First-principles data

Q: What does r2SCAN+rVV10 give for the barium platinum antimonide BaPt2Sb2 (space group C2/m, #12)?
A: The ratio of the second-greatest to the greatest of the three principal plasma energies is 0.99, the share of sunlight that a flat surface absorbs is 45 %, the transmittance of daylight through a film 200 nm thick is 0.00 %, the plasmonic quality −ε1/ε2 at 555 nm is 0.12, the reflectance at 555 nm is 45 % and the contrast of the reflectance between polarisations at 555 nm is 16 points.

Task: estimate the the bands' velocities (r2SCAN, with PBEsol's spin-orbit correction) result for CaAuSn intermetallic (space group Imm2, #44).
Answer: plasma energy in r2SCAN, with any correction for spin-orbit coupling 3.39 eV

Task: estimate the Boltzmann equation in r2SCAN result for the scandium indium oxide Sc4In2O (space group I4/mmm, #139).
Answer: share of the lattice thermal conductivity that is tunnelling between modes at 300 K by the Boltzmann equation in r2SCAN 2.08 % and mean width of the phonons, as a share of their frequency, at 300 K by the Boltzmann equation in r2SCAN 1.68 %

Task: estimate the DFT (r2SCAN) result for the terbium iron germanide TbFe6Ge6 (space group Immm, #71).
Answer: bulk modulus 129 GPa